Simulation summary

| Formula | Space group | System | Functional | Result | experimental value |
|---|---|---|---|---|---|
| PdAgLiI$_{6}$ | R3 | - | hybrid DFT (HSE06) | theoretical band gap 0.9 eV | - |
| Fe3VO6 | P-1 | - | DFT (PBEsol) | density 5.32 g/cm³; states at Fermi level 0.48 per eV per atom | - |
| NaAuS2 | Pmmm | - | hybrid DFT (HSE06) | theoretical band gap 0.7 eV | - |
| CuNiMn$_{2}$ | Fm-3m | - | DFT (r2SCAN) | largest atomic moment 3.79 μB; magnetisation 1.97 T; size of the spin polarisation at Fermi level 38 %; lead of parallel spins over the best other order 49.3 meV per magnetic atom | - |
| InAu$_{2}$Na | P6$_{3}$/mmc | - | DFT (r2SCAN) | density 10.45 g/cm³; energy above competing phases 47 meV/atom; cohesive energy 2.90 eV/atom; states at Fermi level 0.34 per eV per atom | - |
| NbInCa$_{2}$O$_{6}$ | P2$_{1}$/c | - | DFT (PBE) | formation energy -2.6 eV/atom | - |
| Fe2O3 | C2/c | - | r2SCAN+U+rVV10 | theoretical band gap 2.3 eV | Fe2O3 (α): band gap = 2.2 eV (n-type) |
| IrRhB | Pnma | - | DFT (r2SCAN) | formation energy -0.2 eV/atom | - |
| MnMg$_{2}$N$_{3}$ | Cmc2$_{1}$ | - | DFT (r2SCAN) | density 3.45 g/cm³; energy above competing phases 107 meV/atom; cohesive energy 4.22 eV/atom | - |
| AuCrO2 | R-3m | - | r2SCAN+U | net magnetic moment 0.0 μB/atom | - |
| MnTi3N4 | P4/mmm | - | DFT (r2SCAN) | volume 9 Å³/atom | - |
| Ir$_{3}$Zr$_{5}$Hf | Fmmm | compare: mixture | LDA against the same mixture | energy in LDA above the mixture of its competing phases 7 meV per atom | - |